{"compound": "copper", "space_group": "Fm-3m", "system": "Mo_Cu + C_i defect complex, 108-site supercell", "method": "PBEsol on rescaled r²SCAN geometries", "remark": "not checked against measurements", "binding energy (of the most stable configuration found, positive if they attract) [eV]": 1.230}
{"compound": "one Nb atom on suspended single-layer 1H-MoS2 containing one Mo vacancy", "method": "r²SCAN+rVV10", "remark": "this method missed its lab check", "binding energy (at its deepest site, against the free atom, positive if bound) [eV]": 14.70, "energy relative to bulk Nb (at its deepest site) [eV]": -7.94, "energy relative to an adatom on the pristine sheet (at its deepest site) [eV]": -12.04}
{"compound": "one Na atom on free-standing monolayer 1H-MoS2 with O in place of both S atoms of one column", "method": "rev-vdW-DF2 on r²SCAN+rVV10 geometries", "remark": "the same calculation in r2SCAN+rVV10 missed its lab check", "binding energy (at its deepest site, against the free atom, positive if bound) [eV]": 1.60, "energy relative to the free atom (at the transition state for passing through) [eV]": 5.52, "energy relative to an adatom on the pristine sheet (at its deepest site) [eV]": -0.41, "energy relative to an adatom on the pristine sheet (at the transition state for passing through) [eV]": 6.70}
{"compound": "aluminum", "space_group": "Fm-3m", "system": "defect pair of manganese and off-center fluorine, each replacing one aluminum atom,, 108-site supercell, 4.26 Å apart, on lattice sites 2.82 Å apart, sharing no host neighbours, F beside 3 Al", "method": "PBEsol on rescaled r²SCAN geometries", "remark": "the same calculation in r2SCAN missed its lab check on indium's pairs in Cu and Ag; takes r2SCAN's k-mesh correction, which is too large for this functional; may include binding to the vacancy beside F; may not be converged with the k-mesh", "binding energy (positive if they attract) [eV]": -0.108}
{"compound": "single Mo adatom on free-standing monolayer h-BN with one B monovacancy under 4% biaxial tensile strain", "method": "RPBE on r²SCAN+rVV10 geometries", "remark": "the same calculation in r2SCAN+rVV10 missed its lab check", "binding energy (at its deepest site, against the free atom, positive if bound) [eV]": 8.89, "energy relative to the free atom (at the transition state for passing through) [eV]": -7.67, "energy relative to an adatom on the pristine sheet (at its deepest site) [eV]": -9.01, "energy relative to an adatom on the pristine sheet (at the transition state for passing through) [eV]": -7.79}
{"compound": "isolated Ag atom on a suspended pristine 1H-TaS2 monolayer", "method": "r²SCAN+rVV10 on rev-vdW-DF2 geometries", "remark": "this method missed its lab check; noisy, as this method makes the sheet falsely magnetic", "binding energy (at its deepest site, against the free atom, positive if bound) [eV]": 2.07, "energy relative to the free atom (at the transition state for passing through) [eV]": 2.43}
{"compound": "Ta/1T-HfSe2 monolayer with one upper-face Se monovacancy (one Ta atom, no substrate)", "method": "rev-vdW-DF2 on r²SCAN+rVV10 geometries", "remark": "the same calculation in r2SCAN+rVV10 missed its lab check", "binding energy (at its deepest site, against the free atom, positive if bound) [eV]": 5.56, "energy relative to an adatom on the pristine sheet (at its deepest site) [eV]": -0.37}
{"compound": "single Pt atom on freestanding 1H-MoS2 monolayer with one S vacancy in the top S layer", "method": "RPBE on r²SCAN+rVV10 geometries", "remark": "the same calculation in r2SCAN+rVV10 missed its lab check", "binding energy (at its deepest site, against the free atom, positive if bound) [eV]": 4.52, "energy relative to the free atom (at the transition state for passing through) [eV]": 1.36, "energy relative to an adatom on the pristine sheet (at its deepest site) [eV]": -2.38, "energy relative to an adatom on the pristine sheet (at the transition state for passing through) [eV]": 3.50}
{"compound": "one Ti atom on free-standing graphene with a divacancy whose 4 rim atoms are each terminated by one H", "method": "RPBE on r²SCAN+rVV10 geometries", "remark": "the same calculation in r2SCAN+rVV10 missed its lab check", "binding energy (at its deepest site, against the free atom, positive if bound) [eV]": 2.14, "energy relative to the free atom (at the transition state for passing through) [eV]": -1.70, "energy relative to an adatom on the pristine sheet (at its deepest site) [eV]": -1.02, "energy relative to an adatom on the pristine sheet (at the transition state for passing through) [eV]": -0.58}
{"compound": "one Ru atom on free-standing graphene with a single C vacancy under 4% biaxial tensile strain", "method": "rev-vdW-DF2 on r²SCAN+rVV10 geometries", "remark": "the same calculation in r2SCAN+rVV10 missed its lab check", "binding energy (at its deepest site, against the free atom, positive if bound) [eV]": 9.95, "energy relative to the free atom (at the transition state for passing through) [eV]": -7.62, "energy relative to an adatom on the pristine sheet (at its deepest site) [eV]": -7.64, "energy relative to an adatom on the pristine sheet (at the transition state for passing through) [eV]": -5.30}
{"compound": "Li adatom on freestanding pristine 1H-MoS2 monolayer, biaxially stretched by 4%", "method": "RPBE on r²SCAN+rVV10 geometries", "remark": "the same calculation in r2SCAN+rVV10 missed its lab check", "binding energy (at its deepest site, against the free atom, positive if bound) [eV]": 2.01, "energy relative to the free atom (at the transition state for passing through) [eV]": 1.53}
{"compound": "single V atom on free-standing graphene with an O-doped divacancy (4 rim C atoms replaced by O)", "method": "r²SCAN+rVV10", "remark": "this method missed its lab check", "binding energy (at its deepest site, against the free atom, positive if bound) [eV]": 3.02, "energy relative to the free atom (at the transition state for passing through) [eV]": -1.96, "energy relative to bulk V (at its deepest site) [eV]": 1.89, "energy relative to bulk V (at the transition state for passing through) [eV]": 2.96, "energy relative to an adatom on the pristine sheet (at its deepest site) [eV]": -1.94, "energy relative to an adatom on the pristine sheet (at the transition state for passing through) [eV]": -0.87}
{"compound": "cobalt", "space_group": "Fm-3m", "system": "substitutional Mn-Mn pair on Co sites, 108-site supercell, 4.31 Å apart, on lattice sites 4.30 Å apart, sharing 2 host neighbours, parallel moments", "method": "r2SCAN", "remark": "this method missed its lab check on indium's pairs in Cu and Ag; r2SCAN overstates cobalt's moment", "binding energy (positive if they attract) [eV]": -0.046}
{"compound": "molybdenum", "space_group": "Im-3m", "system": "pair of nitrogen and oxygen interstitials, 108-site supercell, 2.59 Å apart, sharing 1 host neighbour, N beside 6 Mo, O beside 4 Mo", "method": "r2SCAN", "remark": "not checked against measurements; the interaction reaches far, so further shells and periodic images may matter", "binding energy (positive if they attract) [eV]": 0.099}
{"compound": "one Sn atom on substrate-free graphene with a complex of one C vacancy and 3 N substitutionals on its rim sites", "method": "RPBE on r²SCAN+rVV10 geometries", "remark": "the same calculation in r2SCAN+rVV10 missed its lab check", "binding energy (at its deepest site, against the free atom, positive if bound) [eV]": 3.59, "energy relative to the free atom (at the transition state for passing through) [eV]": 1.78, "energy relative to an adatom on the pristine sheet (at its deepest site) [eV]": -3.62, "energy relative to an adatom on the pristine sheet (at the transition state for passing through) [eV]": 1.75}
{"compound": "one Rh atom on free-standing monolayer 1T-PtSe2 with one Se vacancy in the upper face", "method": "HSE06+rVV10 on r²SCAN+rVV10 geometries", "remark": "the same calculation in r2SCAN+rVV10 missed its lab check; a lower state that displaces an atom of the sheet isn't counted", "binding energy (at its deepest site, against the free atom, positive if bound) [eV]": 4.70, "energy relative to an adatom on the pristine sheet (at its deepest site) [eV]": -2.22}
{"compound": "one Li atom on free-standing monolayer 1H-WSe2 with two Se vacancies, one in each face and as close as they can be", "method": "rev-vdW-DF2 on r²SCAN+rVV10 geometries", "remark": "the same calculation in r2SCAN+rVV10 missed its lab check", "binding energy (at its deepest site, against the free atom, positive if bound) [eV]": 2.05, "energy relative to an adatom on the pristine sheet (at its deepest site) [eV]": -1.03}